DFT results

compound & system & functional & remark & VIE [eV] & IE_ad [eV] & EA_v [eV] & adiabatic electron affinity [eV] & VDE of the anion [eV] \\
\hline
gaseous GeH(NH2)2 & name: diamidohydridogermanium & B2GP-PLYP-D3(BJ)//ωB97X-D3(BJ) & not checked against measurements & 7.31 & 6.21 & 0.52 & 1.37 & 2.29 \\